First-principles data

| compound | space group | system | theory | remark | result |
|---|---|---|---|---|---|
| CsZnBiBr6 | P312, #149 | using the CsCdBiBr6 cell parameters | GGA-PBEsol | without LO-TO splitting | maximum zone-center phonon frequency (no LO-TO splitting) 164 cm^-1 |
| LaZn3Ge | I4mm, #107 | - | BEEF-vdW | - | D(E) averaged from about 0.2 eV below to about 0.2 eV above EF 0.270 states/eV per atom |
| BeCd3Te4 | Cm, #8 | - | GGA-PBEsol | - | isotropic aggregate VS 1.705 km/s; elastic-constant Debye temperature TD 181.4 K |
| Rb2Na2HgAs2 | R-3m, #166 | using the K2Na2HgAs2 cell parameters | DFT-LDA | without LO-TO splitting | maximum zone-center phonon frequency (no LO-TO splitting) 283 cm^-1 |
| BaSr5Ga6 | Cm, #8 | - | GGA-PBEsol | - | bulk modulus B0 25 GPa |
| MoAlB4 | Immm, #71 | - | HSE06 hybrid DFT | - | lowest zone-centre optic mode frequency (negative when imaginary) 193.8 cm^-1 |
| Nb2TaV3 | R-3m, #166 | - | HSE06 hybrid DFT | - | calculated energy gap 0.00 eV |
| In2Sn | C2/m, #12 | - | HSE06 hybrid DFT | doubtful: it relaxed to a cell whose proportions differ from the given one's by over 8% | volume 26.8 A^3/atom |
| ordered NaBeSb0.5As0.5 | P-3m1, #164 | superlattice with a 2 + 2 repeat | r2SCAN+D3(BJ) | - | hole effective mass (harmonic mean over directions) 0.308 mₑ |
| BiInO3 | Cm, #8 | - | HSE06 hybrid DFT | - | mass density 7.524 g/cm3; average distance from each atom to its closest neighbor 2.087 Å; a 5.702 Å; cell length b 5.602 Å; c 5.161 Å; β angle of the conventional unit cell 95.47 deg |
| B3As2Sb | P3m1, #156 | -2.25% (10-10) biaxial strain, out-of-plane dimension fixed | HSE06 hybrid DFT | - | calculated energy gap 1.10 eV |
| Ga3P2Sb | P3m1, #156 | - | r2SCAN meta-GGA | - | volume 23.0 A^3/atom |